ω-WB2, Ag_W, site fraction 1/16; r2SCAN+SOC (remark: doubtful: it includes the strain energy of another functional's geometry); substitution energy 3.6 eV
Ba4P2S in I41/amd, N substituting for P, 1 in 8; DFT-HSE06 (remark: doubtful: it includes the strain energy of another functional's geometry); substitution energy 2.3 eV
Zr3In2Al intermetallic in P4/mmm, #123, Sn_Al, site fraction 1/4; DFT-r2SCAN; substitution energy 0.0 eV
Ga4PAs3 in Pm, #6, Ge_As (site 5 of 6), site fraction 1/12; DFT (LDA) (remark: doubtful: it includes the strain energy of another functional's geometry); substitution energy 1.1 eV
MgY2HfO6 (magnesium yttrium hafnium oxide) in P2_1/c, #14, P_O (site 3 of 3), site fraction 1/24; DFT-r2SCAN (remark: doubtful: two programs disagree under PBEsol); substitution energy 8.1 eV
NiAs-type SnCu, Si_Sn, site fraction 1/16; DFT-r2SCAN; substitution energy 0.6 eV
ScInSe2 (scandium indium selenide) in R3m, #160, P_Se (site 2 of 2), site fraction 1/14; DFT-r2SCAN; substitution energy 1.6 eV
monoclinic InVO4 in C2/m, Ag substituting for In (site 2 of 2), 1 in 4; DFT-PBEsol; substitution energy 5.2 eV
wurtzite GaN in P6_3mc, #186, Mo_Ga, site fraction 1/18; SCAN+rVV10 (remark: doubtful: it includes the strain energy of another functional's geometry); substitution energy 3.7 eV
W2Si (tungsten silicide) in Fddd, #70, Ga_Si, site fraction 1/12; PET-MAD-S 1.6 (machine-learned potential); substitution energy 1.3 eV
BaMgH4 (barium magnesium hydride) in Cmcm, #63, Ga_Mg, site fraction 1/8; SevenNet-l3i5 (machine-learned potential); substitution energy 1.1 eV
MgHg4Te5 (magnesium mercury telluride) in Cm, #8, In_Hg (site 3 of 4), site fraction 1/12; r2SCAN+SOC (remark: doubtful: it includes the strain energy of another functional's geometry); substitution energy -0.1 eV
trirutile-type MgTa2O6, Sn_Ta, site fraction 1/8; PET-OMat-S (machine-learned potential); substitution energy 6.1 eV
IrRhNi2 intermetallic in I-4m2, #119, Pd_Rh, site fraction 1/9; DFT-r2SCAN; substitution energy 0.5 eV
TlTe in C2/c, In substituting for Tl, 1 in 16; rev-vdW-DF2 (remark: doubtful: it includes the strain energy of another functional's geometry); substitution energy 0.2 eV
Al2AsSb in Pm, #6, Zn_Al (site 1 of 6), site fraction 1/12; DFT-PBEsol; substitution energy 0.6 eV
YCu6O8 in Fm-3m, N substituting for O, 1 in 32; DFT-r2SCAN; substitution energy 3.6 eV
Zn3SSeTe in Pm, #6, Bi_Te (site 1 of 2), site fraction 1/4; TM (remark: doubtful: it includes the strain energy of another functional's geometry); substitution energy 2.0 eV
BaSi2 (barium silicide) in P4_332, #212, Pb_Si, site fraction 1/32; r2SCAN+rVV10; substitution energy 0.5 eV
orthorhombic LaInO3 in Pnma, #62, Y_La, site fraction 1/8; r2SCAN+rVV10; substitution energy 0.0 eV
cubic perovskite CsSrF3, Cl_F, site fraction 1/21; r2SCAN-L (remark: doubtful: it includes the strain energy of another functional's geometry); substitution energy 1.9 eV
Pd5Cu3 intermetallic in Cmmm, #65, Ag_Cu (next to 2 Cu and 10 Pd), site fraction 1/12; PET-MAD-S 1.6 (machine-learned potential); substitution energy 0.3 eV
SnGe4Si in P3m1, As substituting for Ge (next to 1 Si and 3 Sn), 1 in 16; SevenNet-l3i5 (machine-learned potential); substitution energy 0.0 eV
L10 MnAl, As_Al, site fraction 1/16; DFT-PBEsol; substitution energy 0.5 eV
GeSi2 in Pm, #6, Sb_Si (site 4 of 8), site fraction 1/16; AM05 (remark: doubtful: it includes the strain energy of another functional's geometry); substitution energy 0.9 eV
ZrTiSi (zirconium titanium silicide) in P31m, #157, Ga_Si (next to 6 Ti and 3 Zr), site fraction 1/9; DFT-PBEsol; substitution energy 1.3 eV
SeS in P2_12_12_1, #19, Te_Se (site 2 of 2), site fraction 1/16; r2SCAN+D3(BJ); substitution energy 0.1 eV
cubic antiperovskite Ba3SnO, S_O, site fraction 1/8; optB86b-vdW (remark: doubtful: it includes the strain energy of another functional's geometry); substitution energy 2.4 eV
InGa2Sb3 (indium gallium antimonide) in P3m1, #156, Sn_Sb (site 3 of 6), site fraction 1/18; DFT (LDA); substitution energy 0.5 eV
MgPd3Au3 intermetallic in P6_3/m, #176, Cd_Pd, site fraction 1/12; DFT-HSE06 (remark: doubtful: it includes the strain energy of another functional's geometry); substitution energy -0.1 eV
Mg3Au2Ag2 intermetallic in C2/m, #12, In_Mg (next to 2 Ag, 6 Au and 6 Mg), site fraction 1/12; DFT (LDA) (remark: doubtful: it includes the strain energy of another functional's geometry); substitution energy 0.6 eV
Pt4Ni4Ge5Si3 in Cm, #8, Fe_Ni (next to 3 Ge and 3 Si), site fraction 1/8; DFT-HSE06 (remark: doubtful: it includes the strain energy of another functional's geometry); substitution energy 1.3 eV